compound	space group	system	method	work function [eV]
ReB3(11-22) slab	No. 194	-	r2SCAN	5.23
LuScTe2(10-11) slab	No. 164	-	r2SCAN+rVV10	2.76
PtZn4(010) slab	No. 8	-	r2SCAN	4.55
Mg5Cd2Ga(211) slab	No. 140	-	r2SCAN	3.64
MoTc2Si	P42/mmc	(102) surface	r2SCAN	4.51
ScWC2(10-14) slab	No. 194	-	r2SCAN	4.20
Pt6Si5(115) slab	No. 11	-	r2SCAN	5.02
Li5SiSb4	C2/m	(001) surface, another cut	r2SCAN	3.74
L12 VRh3(111) slab	-	-	r2SCAN	5.05
HfTiO	Cmmm	(131) surface	r2SCAN	3.30
La2ZnO2(102) slab	No. 139	-	r2SCAN	2.34
FeCo2Si6(10-13) slab	No. 164	-	r2SCAN	5.05